Simulation summary

When ordered Mg0.75Zn0.25Pd3 [P4/mmm] is calculated with DFT-r2SCAN, the D(EF) is 0.95 per eV per atom.
We ran DFT-r2SCAN on Pd3Pt4Al2 [C2/m] and found that its D(EF) is 0.55 per eV per atom.